DFT results

According to r²SCAN, NiPdSb (space group P4/nmm) has a mean Bader charge on nickel atoms of -0.02 e, a mean Bader charge on palladium atoms of -0.31 e and a mean Bader charge on antimony atoms of 0.33 e.
At the r²SCAN level, In2Nb (space group P4/mmm) shows a mean Bader charge on niobium atoms of 0.40 e and a mean Bader charge on indium atoms of -0.20 e.
According to r²SCAN, Al2ZnCu5 (space group I4/mmm) has a mean Bader charge on copper atoms of -0.65 e, a mean Bader charge on zinc atoms of 0.15 e and a mean Bader charge on aluminum atoms of 1.55 e.
At the r²SCAN level, Ca3IrGe3 (space group Cmcm) shows a mean Bader charge on calcium atoms of 1.36 e, a mean Bader charge on iridium atoms of -1.32 e and a mean Bader charge on germanium atoms of -0.92 e.
According to r²SCAN, Pt4Sr3Ge2 (space group C2/m) has a mean Bader charge on strontium atoms of 1.42 e, a mean Bader charge on platinum atoms of -1.13 e and a mean Bader charge on germanium atoms of 0.14 e.
According to r²SCAN, LiSr2InGe2 (space group Pnma) has a mean Bader charge on lithium atoms of 0.86 e, a mean Bader charge on strontium atoms of 1.32 e, a mean Bader charge on indium atoms of -0.12 e and a mean Bader charge on germanium atoms of -1.69 e.
According to r²SCAN, AlGa3Y3Ge2 (space group P-62m) has a mean Bader charge on yttrium atoms of 1.54 e, a mean Bader charge on gallium atoms of -0.69 e, a mean Bader charge on aluminum atoms of 0.43 e and a mean Bader charge on germanium atoms of -1.50 e.
At the r²SCAN level, Ti4Co3Ni (space group R-3m) shows a mean Bader charge on titanium atoms of 1.31 e, a mean Bader charge on cobalt atoms of -1.31 e and a mean Bader charge on nickel atoms of -1.33 e.